Simulation summary

Compound  System  Method  Remark  Result
a-SiO2 with an OH site density of 4.1 sites/nm²  dimethylbis(methylcyclopentadienyl)hafnium adsorbed on a full inhibitor layer of acetic acid (bound by AcOH + OH* → C2H3O2* + H2O; 3.4 per nm²), less one molecule per cell,, 1.45 nm² cell  transition-state theory on ωB97M-V//r²SCAN+rVV10  not checked against measurements; one patch of a glass that a learned potential made; the slab has a lower form; with estimated vibrations  Ea(molecular desorption, 250 °C) in the Arrhenius rate law 0.78 eV; log10 of the molecular desorption rate constant in s⁻¹ at 150 °C 9.0; log10 of the molecular desorption rate constant in s⁻¹ at 250 °C 10.8; log10 of the molecular desorption rate constant in s⁻¹ at 350 °C 12.0
a-Si3N4 with 4.3 F/nm² and 4.3 NH/nm²  aniline adsorbed, 1.16 nm² cell  transition-state theory on r²SCAN+rVV10  not checked against measurements; one patch of a glass that a learned potential made; the slab has a lower form  Ea(molecular desorption, 250 °C) in the Arrhenius rate law 0.78 eV; log10 of the prefactor of molecular desorption in s⁻¹ at 250 °C 18.4; log10 of the molecular desorption rate constant in s⁻¹ at 150 °C 9.0; log10 of the molecular desorption rate constant in s⁻¹ at 250 °C 10.8; log10 of the molecular desorption rate constant in s⁻¹ at 350 °C 12.0; log10 of the molecular desorption rate constant in s⁻¹ at 450 °C 12.9
clean W(110)  pentakis(dimethylamido)tantalum adsorbed on a full inhibitor layer of bis(dimethylamino)dimethylsilane (bound by SiMe2(NMe2)2 → SiC4H12N* + C2H6N*; 1.3 per nm²), less one molecule per cell,, 1.48 nm² cell  transition-state theory on rev-vdW-DF2//r²SCAN+rVV10  not checked against measurements; its electronic state is in doubt; with estimated vibrations  Ea(molecular desorption, 250 °C) in the Arrhenius rate law 0.93 eV; log10 of the molecular desorption rate constant in s⁻¹ at 150 °C 8.5; log10 of the molecular desorption rate constant in s⁻¹ at 250 °C 10.7; log10 of the molecular desorption rate constant in s⁻¹ at 350 °C 12.1
clean Ru(0001)  tricarbonyl(trimethylenemethane)ruthenium adsorbed on a full inhibitor layer of benzenethiol (bound by PhSH → C6H5* + S* + ½ H2; 1.9 per nm²), less one molecule per cell,, 1.57 nm² cell  transition-state theory on rev-vdW-DF2//r²SCAN+rVV10  not checked against measurements; with estimated vibrations  Ea(molecular desorption, 250 °C) in the Arrhenius rate law 3.36 eV; log10 of the molecular desorption rate constant in s⁻¹ at 150 °C -21.8; log10 of the molecular desorption rate constant in s⁻¹ at 250 °C -14.2; log10 of the molecular desorption rate constant in s⁻¹ at 350 °C -9.0
monoclinic HfO2(-111) chlorinated to 2.3 Cl/nm² at terminal sites and 6.9 Cl/nm² at bridging sites  bis(ethylcyclopentadienyl)ruthenium adsorbed, 1.31 nm² cell  transition-state theory on HSE06-D3(BJ)//r²SCAN+rVV10  not checked against measurements; includes the strain of a crowded layer  Ea(molecular desorption, 250 °C) in the Arrhenius rate law 0.75 eV; log10 of the molecular desorption rate constant in s⁻¹ at 150 °C 8.5; log10 of the molecular desorption rate constant in s⁻¹ at 250 °C 10.2; log10 of the molecular desorption rate constant in s⁻¹ at 350 °C 11.4; log10 of the molecular desorption rate constant in s⁻¹ at 450 °C 12.2
a-Al2O3 with an OH site density of 7.2 sites/nm²  Mo(CO)6 adsorbed on a full inhibitor layer of 1,2,4-triazole (bound by triazole + OH* → C2H2N3* + H2O; 2.7 per nm²), less one molecule per cell,, 1.11 nm² cell  transition-state theory on optB88-vdW//r²SCAN+rVV10  not checked against measurements; one patch of a glass that a learned potential made; the slab has a lower form; with estimated vibrations  Ea(molecular desorption, 250 °C) in the Arrhenius rate law 0.64 eV; log10 of the molecular desorption rate constant in s⁻¹ at 150 °C 8.7; log10 of the molecular desorption rate constant in s⁻¹ at 250 °C 10.2; log10 of the molecular desorption rate constant in s⁻¹ at 350 °C 11.2
bare Mo(110)  dicarbonyl(methylcyclopentadienyl)(nitrosyl)molybdenum adsorbed on a full inhibitor layer of acetic acid (bound by AcOH → C2H3O* + O* + ½ H2; 3.9 per nm²), 1.54 nm² cell  transition-state theory on r²SCAN+rVV10  not checked against measurements; with estimated vibrations  Ea(molecular desorption, 250 °C) in the Arrhenius rate law 0.68 eV; log10 of the prefactor of molecular desorption in s⁻¹ at 250 °C 17.9; log10 of the molecular desorption rate constant in s⁻¹ at 150 °C 9.8; log10 of the molecular desorption rate constant in s⁻¹ at 250 °C 11.4; log10 of the molecular desorption rate constant in s⁻¹ at 350 °C 12.4
hydroxylated m-ZrO2(-111) with 4.5 bridging OH/nm²  tetrakis(dimethylamido)hafnium adsorbed on a full inhibitor layer of aniline (bound by aniline + OH* → C6H6N* + H2O; 2.3 per nm²), 1.33 nm² cell  transition-state theory on rev-vdW-DF2//r²SCAN+rVV10  not checked against measurements; it binds more strongly between the inhibitors; rates may be too high at low temperature; with estimated vibrations  Ea(molecular desorption, 250 °C) in the Arrhenius rate law 0.72 eV; log10 of the molecular desorption rate constant in s⁻¹ at 150 °C 10.5; log10 of the molecular desorption rate constant in s⁻¹ at 250 °C 12.2